Calculated properties

compound & theory & remark & minimum adsorbate–surface Mo–N distance [Å] & shortest bond between an Mo atom of the adsorbate and an Mo atom of the surface [Å] & minimum adsorbate–surface C–Mo distance [Å] & minimum adsorbate–surface O–Mo distance [Å] & internal Mo-O bond length of the adsorbate [Å] & longest C-O bond length in the adsorbate [Å] \\
\hline
Mo(CO)3 adsorbed on the Mo/N-terminated (001) surface of β-Mo2N & rev-vdW-DF2 & some starts fell apart, so it may be short-lived & 2.32 & 2.39 & 2.15 & 2.20 & 2.29 & 1.34 \\